Computed values

Calculations on minyulite (KAl$_{2}$(PO$_{4}$)$_{2}$F·4H$_{2}$O) with r2SCAN+rVV10 yield a rms displacement at 298 K (K, a) of 0.101 Å, a rms displacement at 298 K (K, b) of 0.139 Å, a rms displacement at 298 K (K, c) of 0.150 Å, a rms displacement at 298 K (Al, a) of 0.070 Å, a rms displacement at 298 K (Al, b) of 0.073 Å and a rms displacement at 298 K (Al, c) of 0.079 Å.
Calculations on SrMgIn3 (I-4m2) with r2SCAN yield a rms displacement at 298 K (Sr, c) of 0.140 Å, a rms displacement at 298 K (Sr, perpendicular to c) of 0.116 Å, a rms displacement at 298 K (Mg, c) of 0.122 Å, a rms displacement at 298 K (Mg, perpendicular to c) of 0.128 Å, a rms displacement at 298 K (In, c) of 0.104 Å and a rms displacement at 298 K (In, perpendicular to c) of 0.121 Å.
With r2SCAN, we obtain for MnNb3S6 (P6322) a rms displacement at 298 K (Mn, c) of 0.078 Å, a rms displacement at 298 K (Mn, perpendicular to c) of 0.098 Å, a rms displacement at 298 K (Nb, c) of 0.072 Å, a rms displacement at 298 K (Nb, perpendicular to c) of 0.063 Å, a rms displacement at 298 K (S, c) of 0.077 Å and a rms displacement at 298 K (S, perpendicular to c) of 0.073 Å.
With r2SCAN+rVV10, we obtain for Ba6Te2Se3S (C2/m) a rms displacement at 298 K (Ba, a) of 0.109 Å, a rms displacement at 298 K (Ba, b) of 0.107 Å, a rms displacement at 298 K (Ba, c) of 0.107 Å, a rms displacement at 298 K (Te, a) of 0.107 Å, a rms displacement at 298 K (Te, b) of 0.106 Å and a rms displacement at 298 K (Te, c) of 0.103 Å.
Calculations on orthorhombic ZrLa$_{2}$Se$_{5}$ (Pnma) with r2SCAN+rVV10 yield a rms displacement at 298 K (La, a) of 0.097 Å, a rms displacement at 298 K (La, b) of 0.078 Å, a rms displacement at 298 K (La, c) of 0.091 Å, a rms displacement at 298 K (Zr, a) of 0.085 Å, a rms displacement at 298 K (Zr, b) of 0.085 Å and a rms displacement at 298 K (Zr, c) of 0.079 Å.
Calculations on tetragonal In$_{2}$SeS$_{2}$ (I4$_{1}$md) with r2SCAN+rVV10 yield a rms displacement at 298 K (In, c) of 0.148 Å, a rms displacement at 298 K (In, perpendicular to c) of 0.149 Å, a rms displacement at 298 K (Se, c) of 0.152 Å, a rms displacement at 298 K (Se, perpendicular to c) of 0.216 Å, a rms displacement at 298 K (S, c) of 0.144 Å and a rms displacement at 298 K (S, perpendicular to c) of 0.144 Å.
Calculations on triclinic NbO$_{2}$ (P$\bar{1}$) with r2SCAN yield a rms displacement at 298 K (Nb, a) of 0.068 Å, a rms displacement at 298 K (Nb, b) of 0.060 Å, a rms displacement at 298 K (Nb, c) of 0.063 Å, a rms displacement at 298 K (O, a) of 0.078 Å, a rms displacement at 298 K (O, b) of 0.079 Å and a rms displacement at 298 K (O, c) of 0.077 Å.
With r2SCAN, we obtain for wurtzstannite ZnCu$_{2}$SiSe$_{4}$ a rms displacement at 298 K (Si, a) of 0.090 Å, a rms displacement at 298 K (Si, b) of 0.089 Å, a rms displacement at 298 K (Si, c) of 0.086 Å, a rms displacement at 298 K (Se, a) of 0.097 Å, a rms displacement at 298 K (Se, b) of 0.095 Å and a rms displacement at 298 K (Se, c) of 0.092 Å.
Calculations on monoclinic SnPtSe$_{4}$ (C2/m) with r2SCAN+rVV10 yield a rms displacement at 298 K (Pt, a) of 0.087 Å, a rms displacement at 298 K (Pt, b) of 0.065 Å, a rms displacement at 298 K (Pt, c) of 0.068 Å, a rms displacement at 298 K (Sn, a) of 0.121 Å, a rms displacement at 298 K (Sn, b) of 0.079 Å and a rms displacement at 298 K (Sn, c) of 0.078 Å.
With r2SCAN, we obtain for K2PtS2 (Immm) a rms displacement at 298 K (K, a) of 0.130 Å, a rms displacement at 298 K (K, b) of 0.148 Å, a rms displacement at 298 K (K, c) of 0.126 Å, a rms displacement at 298 K (Pt, a) of 0.073 Å, a rms displacement at 298 K (Pt, b) of 0.098 Å and a rms displacement at 298 K (Pt, c) of 0.099 Å.
With r2SCAN, we obtain for K2Te2O5 (P21/c) a rms displacement at 298 K (O, a) of 0.128 Å, a rms displacement at 298 K (O, b) of 0.135 Å and a rms displacement at 298 K (O, c) of 0.124 Å.
Calculations on BaZrF6 (P21/c) with r2SCAN yield a rms displacement at 298 K (Ba, a) of 0.110 Å, a rms displacement at 298 K (Ba, b) of 0.119 Å, a rms displacement at 298 K (Ba, c) of 0.099 Å, a rms displacement at 298 K (Zr, a) of 0.109 Å, a rms displacement at 298 K (Zr, b) of 0.100 Å and a rms displacement at 298 K (Zr, c) of 0.096 Å.